DFT results

compound, symmetry, case, method, remark, result
LiH2I, P21/m, "+1.5% biaxial strain in the (001) plane, other dimensions held", revPBE0, -, calculated bandgap energy 6.65 eV
AlN, #225, -3% axial strain along [110] at fixed cross-section, SCAN+rVV10, -, average electron effective mass 0.36 m₀
Zn₅CdSiO₈, #71, -, MACE-MPA-0 (machine-learned potential), -, B0 147 GPa
In₂Cu₂Hf₂Se₅S, #6, +3% [100] uniaxial strain, MACE-MPA-0 (machine-learned potential), -, cell volume per atom 24.9 Å³ per atom
BaSrLaRuO₆, #216, -, PBEsol, not the ground state, magnetic moment 0.30 Bohr magnetons per atom
Cd₃Zn₂Se₂Te₃, #160, -, r2SCAN, -, reciprocal of the direction-averaged inverse hole effective mass 0.290 m₀
YRu₃Ni₂, #191, with the lattice vectors of YFe₃Ni₂, r2SCAN, -, magnetic moment 0.00 Bohr magnetons per atom
Mg₃Cd₂ZnTe₆, #156, -, MACE-MPA-0+D3(BJ) (machine-learned potential), -, cell volume per atom 33.1 Å³ per atom
Al₇Sb₅As₂, #160, "(0001) plane strained biaxially by +2%, remaining dimensions unchanged", PBEsol, -, reciprocal of the direction-averaged inverse hole effective mass 0.190 m₀; energy relative to the unstrained structure 8.953 meV atom⁻¹; half-trace of the in-plane stress tensor (compression negative) 2.547 GPa
In₂PbMnCl₆, #148, -, TASK, -, maximum site-projected spin moment 4.535 μ_B
C₅H₅N₃O, #2, at 8 GPa, HSE06+D3(BJ), -, lowest ω_opt(Γ) (< 0 if imaginary) 72.39 cm⁻¹
AgAlGeS₄, #82, -, HSE06, -, lowest photon energy hν with α ≥ 10 μm⁻¹ 4.006 eV; power reflection coefficient at 589 nm 16.36 %; refractive index n (λ = 589 nm) 2.359; optical extinction coefficient at a wavelength of 589 nm 0.000; refractive index n (λ = 193 nm) 2.917; optical extinction coefficient at a wavelength of 193 nm 1.408